DFT (r2SCAN) run on RuRh in C2/m, (001) surface plane, t_film = 16.5 Å finished: density of states within about 0.2 eV of the Fermi level = 1.217 states/eV per atom